Computed values

Co₃Ni₂ [R-3m] | r²SCAN | magnetic moment: 1.39 μB/atom [expt.: Co0.6Ni0.4 (alloy, Fm-3m): saturation moment per atom = 1.33 μB]
terbium oxide telluride [I4/mmm] | r²SCAN | magnetic moment: 2.40 μB/atom
VMn₂Al₅ (100) surface [I4/mmm], 7.6 Å slab | r²SCAN (remark: doubtful) | magnetic moment: 0.77 μB/atom
RhCo₂Ni [P4mm] | rMS-RPBEl | magnetic moment: 1.29 μB/atom